Simulation summary

Calculations on ordered InSe0.25S0.75 [Cm] with r²SCAN+D3(BJ) yield a m_h* (harmonic average over directions) of 0.283 m₀.
Calculations on ordered In0.125Al0.875As [Pmm2] with DFT (r2SCAN) (remark: doubtful) yield a m_h* (harmonic average over directions) of 0.278 m₀.
Calculations on C6H4Br2S [P21/c] (at p = 1 GPa) with DFT (LDA) yield a m_h* (harmonic average over directions) of 2.013 m₀.
With r²SCAN+D3(BJ), we obtain for HBr phase III (+2.4% biaxial strain in (001), no Poisson relaxation) a m_h* (harmonic average over directions) of 1.343 m₀, an E_strained − E_unstrained of 0.668 meV/atom and a mean in-plane stress σ_∥ (positive = tensile) of 0.286 GPa.
With DFT-PBEsol, we obtain for Ga5PAs3Sb [Imm2] (remark: doubtful: the gap is so narrow that the bands may be inverted) a m_h* (harmonic average over directions) of 0.063 m₀.
Calculations on Pd2GeO6 [C2/m] with r²SCAN+D3(BJ) yield a m_h* (harmonic average over directions) of 2.441 m₀.
Calculations on Ca2AsI [P3m1] (under +2.25% shear between [0001] and [1-100]) with DFT-PBEsol (remark: doubtful) yield a m_h* (harmonic average over directions) of 1.001 m₀.
Calculations on a freestanding sheet of Mo2S2SeTe (biaxial in-plane strain ε = +2.4%) with r²SCAN+rVV10 yield a m_h* (harmonic average over directions) of 2.751 m₀.
Calculations on Li3SbO4 [P-43n] with vdW-DF3-opt2 (remark: doubtful) yield a m_h* (harmonic average over directions) of 1.657 m₀.
With DFT-PBEsol, we obtain for Mg2Zn3S2Te3 [R3m] (-3% uniaxial strain along [1-100]) a m_h* (harmonic average over directions) of 0.267 m₀, an E_strained − E_unstrained of 4.359 meV/atom and an axial stress under uniaxial loading (tensile positive) of -1.706 GPa.
Calculations on Na2TlCl5 [I4mm] with DFT (r2SCAN) (remark: doubtful) yield a m_h* (harmonic average over directions) of 4.562 m₀.
With SCAN+rVV10, we obtain for In2O3 [C2/m] a m_h* (harmonic average over directions) of 1.211 m₀.
With r²SCAN+D3(BJ), we obtain for CCl3F3Sn [C2/m] (remark: doubtful) a m_h* (harmonic average over directions) of 3.371 m₀.
Calculations on C8H18N2Te4 [C2/m] with r²SCAN+D3(BJ) yield a m_h* (harmonic average over directions) of 0.851 m₀.
With DFT (LDA), we obtain for C6H10INO2 [P-1] (remark: doubtful) a m_h* (harmonic average over directions) of 3.184 m₀.
With BEEF-vdW, we obtain for Cs2Ca2PAs [I-4m2] (remark: doubtful) a m_h* (harmonic average over directions) of 1.282 m₀.
With DFT-PBEsol, we obtain for NaLi3Ta4O12 [Im-3] (remark: doubtful) a m_h* (harmonic average over directions) of 2.141 m₀.
With DFT (r2SCAN), we obtain for ZnInSiN3 [Cc] a m_h* (harmonic average over directions) of 0.813 m₀.
With DFT-PBEsol, we obtain for Ag3PS4 [Pmn21] (-2.4% uniaxial strain along [010]) (remark: doubtful) a m_h* (harmonic average over directions) of 0.750 m₀.
Calculations on rhombohedral BN (under +1.5% shear between [1-100] and [11-20]) with rVV10 (remark: doubtful) yield a m_h* (harmonic average over directions) of 0.941 m₀.
With hybrid DFT (HSE06), we obtain for Na2ZnBr4 [Cmmm] (under biaxial strain of +2% in the (001) plane) (remark: doubtful) a m_h* (harmonic average over directions) of 1.160 m₀.
Calculations on ScInGaAlAs4 [Pm] (at p = 2 GPa) with DFT-PBEsol yield a m_h* (harmonic average over directions) of 0.147 m₀.
With hybrid DFT (HSE06), we obtain for LuScCu2O2Se2 [P4mm] (remark: doubtful) a m_h* (harmonic average over directions) of 0.530 m₀.
With DFT (LDA), we obtain for Te [R-3] (at p = 1.5 GPa) (remark: doubtful: the gap is so narrow that the bands may be inverted) a m_h* (harmonic average over directions) of 0.152 m₀. Experiment gives Te (P3121) at ambient pressure a hole mass of 0.19 m_e (density-of-states).